Simulation summary

Formula & Case & Functional & Calculated minimum direct energy gap [eV] \\
\hline
MgSnAs$_2$ & (11$\bar{2}$0) surface slab, about 9 Å thick, orientation given in the ordered crystal's axes, with phosphorus in place of the outermost arsenic & PBE & 0.621 \\